r2SCAN+SOC gives tetragonal YSi$_2$ a ΔH$_f$ of -0.58 eV per atom.
DFT (PBEsol) gives Cu$_6$InSn (P4/mmm) (superlattice period 1 + 1) a ΔH$_f$ of 0.02 eV per atom.
BLYP predicts that Ti$_2$CdAu (P4mm) (superlattice period 1 + 1) (remark: doubtful: it includes the strain energy of another functional's geometry) has a ΔH$_f$ of -0.19 eV per atom.
DFT (r2SCAN) gives Ta$_2$Nb$_2$Mn$_3$Fe (Pmm2) (superlattice period 4 + 4) (remark: doubtful: it includes the strain energy of another functional's geometry) a ΔH$_f$ of -0.02 eV per atom.
hybrid DFT (HSE06) predicts that RbZnAs (P6$_3$/mmc) has a ΔH$_f$ of -0.53 eV per atom.
MACE-MPA-0 (machine-learned potential) predicts that Cr$_2$Ir$_2$CoNi (P-1) (superlattice period 2 + 2) has a ΔH$_f$ of -0.11 eV per atom.
hybrid DFT (HSE06) predicts that ordered Pd$_2$AgZn$_{0.5}$Hg$_{0.5}$ (Pmmm) (superlattice period 3 + 3) has a ΔH$_f$ of -0.37 eV per atom.
MACE-MPA-0 (machine-learned potential) gives BaSrO4 (C2/m) (1 + 1 superlattice) a ΔH$_f$ of -2.04 eV per atom.
DFT (r2SCAN) gives CaNi$_2$GeSi (P4/nmm) a ΔH$_f$ of -0.57 eV per atom.
hybrid DFT (HSE06) gives Y$_2$SeSF$_2$ (P2/m) (superlattice period 1 + 1) a ΔH$_f$ of -3.13 eV per atom.
TM gives ordered Ca$_2$Pt$_2$Zn$_{0.5}$Cd$_{0.5}$ (Pmmm) (superlattice period 1 + 1) (remark: doubtful: it includes the strain energy of another functional's geometry) a ΔH$_f$ of -0.68 eV per atom.
MACE-MPA-0 (machine-learned potential) predicts that TaTiCo$_6$ (P4/nmm) (superlattice period 2 + 2) has a ΔH$_f$ of -0.20 eV per atom.
DFT (PBEsol) predicts that 2H-CuGaO2 (P63/mmc) has a ΔH$_f$ of -1.38 eV per atom.
DFT (r2SCAN) gives Mn$_2$FeGe$_3$ (Cmmm) (remark: doubtful: it includes the strain energy of another functional's geometry) a ΔH$_f$ of -0.08 eV per atom.
DFT (r2SCAN) gives ordered MgSnSb$_{0.5}$P$_{0.5}$As (P1) (superlattice period 2 + 2) a ΔH$_f$ of -0.34 eV per atom.
DFT (r2SCAN) gives Zr$_4$RhAg (Cmmm) a ΔH$_f$ of -0.34 eV per atom.
PET-MAD-S 1.6 (machine-learned potential) predicts that RuAl$_2$ (Pnma) has a ΔH$_f$ of -0.72 eV per atom.
hybrid DFT (HSE06) predicts that MoAs (I4$_1$md) has a ΔH$_f$ of -0.27 eV per atom.
RPA@r2SCAN gives LaYC$_4$ (P4/mmm) (superlattice period 1 + 1) (remark: doubtful: it includes the strain energy of another functional's geometry) a ΔH$_f$ of -0.28 eV per atom.
DFT (PBEsol) predicts that GdZn2SiGe (P4/mmm) (1 + 1 superlattice) has a ΔH$_f$ of -0.42 eV per atom.
PET-OMat-S (machine-learned potential) predicts that RbCuC$_2$ (P4$_2$/mmc) has a ΔH$_f$ of 0.21 eV per atom.
DFT (r2SCAN) predicts that Mn2Co2SiGe (P-3m1) (2 + 2 superlattice) (remark: doubtful) has a ΔH$_f$ of -0.29 eV per atom.
r2SCAN-L predicts that V2SnSb (Pmma) (2 + 2 superlattice) (remark: doubtful: it includes the strain energy of another functional's geometry) has a ΔH$_f$ of -0.09 eV per atom.
DFT (PBEsol) gives CoPtNi (P-6m2) a ΔH$_f$ of 0.01 eV per atom.
DFT (r2SCAN) gives CdCoNiIn (F-43m) (remark: not the ground state; doubtful) a ΔH$_f$ of 0.08 eV per atom.
DFT (PBEsol) gives HfTiGe (P4/mbm) (superlattice period 1 + 1) a ΔH$_f$ of -0.64 eV per atom.
DFT-LDA gives Cd3S2Se (Cc) (remark: doubtful: it includes the strain energy of another functional's geometry) a ΔH$_f$ of -0.63 eV per atom.
PET-OMat-S (machine-learned potential) gives CaLaCu$_2$Si$_2$Ge$_2$ (Cm) (superlattice period 2 + 2) a ΔH$_f$ of -0.51 eV per atom.
DFT (r2SCAN) gives ordered Al$_{0.5}$Ga$_{0.5}$Te (P4/nmm) (superlattice period 4 + 4) a ΔH$_f$ of -0.23 eV per atom.
RPA@r2SCAN gives ordered SrSi$_{0.5}$Ge$_{0.5}$O$_3$ (P4/mmm) (superlattice period 1 + 1) a ΔH$_f$ of -2.77 eV per atom.
WC predicts that ordered Mo$_{0.5}$W$_{0.5}$Pt$_2$Pd$_2$ (P2/m) (superlattice period 1 + 1) (remark: doubtful: it includes the strain energy of another functional's geometry) has a ΔH$_f$ of -0.23 eV per atom.
DFT (r2SCAN) gives PdPt2NiSi2 (P3m1) a ΔH$_f$ of -0.60 eV per atom.